fergusonite lutetium orthotantalate [C2/c] was studied in HSE06+BSE (remark: doubtful), where its exciton binding energy (lowest direct state) equals 0.809 eV, its first bright exciton energy E_X equals 5.380 eV and its n at 589 nm including e–h interaction equals 2.182.

Within HSE06+BSE, lanthanum orthotantalate (LaTaO4) [P2/c] (remark: doubtful) is found to have an exciton binding energy (lowest direct state) of 0.897 eV and a n at 589 nm including e–h interaction of 2.168.

Sr2GaNbO6 [Fm-3m] was studied in HSE06+BSE, where its exciton binding energy (lowest direct state) equals 0.821 eV and its n at 589 nm including e–h interaction equals 2.195.

In the lab, KNbO3 (Amm2) shows a refractive index of 2.2 (single crystal, at 633 nm). Within HSE06+BSE, rhombohedral KNbO3 [R3m] is found to have an exciton binding energy (lowest direct state) of 0.656 eV, a first bright exciton energy E_X of 4.110 eV, a strong-absorption onset (α = 10 μm⁻¹) of 4.017 eV, a 589 nm reflectivity of 16.20 % and an index of refraction n for 589 nm light of 2.348.

Within HSE06+BSE, KHSO3 [P-1] is found to have an exciton binding energy (lowest direct state) of 2.259 eV, a first bright exciton energy E_X of 4.423 eV and a n at 589 nm including e–h interaction of 1.688.

A sheet of SiS2 (two layers, parallel, S over a deeper S) was studied in HSE06+BSE, where its exciton binding energy (lowest direct state) equals 0.619 eV and its first bright exciton energy E_X equals 2.524 eV.

caesium cyanide (CsCN) [R3m] was studied in HSE06+BSE, where its exciton binding energy (lowest direct state) equals 2.550 eV, its first bright exciton energy E_X equals 4.616 eV, its strong-absorption onset (α = 10 μm⁻¹) equals 4.522 eV, its 589 nm reflectivity equals 6.948 % and its index of refraction n for 589 nm light equals 1.716.

Li2MnCl4 [Cmmm] was studied in HSE06+BSE, where its exciton binding energy (lowest direct state) equals 1.277 eV, its first bright exciton energy E_X equals 5.143 eV and its n at 589 nm including e–h interaction equals 1.812.

2H-YCuO2 [P63/mmc] was studied in HSE06+BSE, where its exciton binding energy (lowest direct state) equals 1.075 eV, its first bright exciton energy E_X equals 3.481 eV and its n at 589 nm including e–h interaction equals 2.348.

Experiment gives SiO2 (quartz, P3121) a refractive index of 1.553 (at 589.3 nm, 293 K). Experiment gives SiO2 (α-quartz, P3121) an exciton binding energy of 0.6 eV (single crystal, approximate, absorption edge minus first exciton peak). β-cristobalite silicon(IV) oxide [I-42d] was studied in G0W0+BSE, where its exciton binding energy (lowest direct state) equals 1.395 eV and its n at 589 nm including e–h interaction equals 1.493.

scheelite-type barium molybdate(VI) [I41/a] was studied in HSE06+BSE, where its exciton binding energy (lowest direct state) equals 2.053 eV, its first bright exciton energy E_X equals 3.976 eV and its n at 589 nm including e–h interaction equals 1.939.

In experiments on CaO (Fm-3m), the refractive index is 1.83 (cubic, at 589 nm, light microscopy). rock-salt burnt lime [Fm-3m] was studied in G0W0+BSE, where its exciton binding energy (lowest direct state) equals 0.476 eV, its first bright exciton energy E_X equals 5.984 eV and its n at 589 nm including e–h interaction equals 1.944.

NaCaCl3 [R3c] was studied in HSE06+BSE, where its exciton binding energy (lowest direct state) equals 0.904 eV, its first bright exciton energy E_X equals 5.999 eV and its n at 589 nm including e–h interaction equals 1.764.